BaPd3 (R-3m), ion: H, by: interstitial, directions: 1 by a learned potential (on structures that it relaxed and DFT didn't) → MLFF-predicted migration energy E_m of H_i along the easiest route 0.39 eV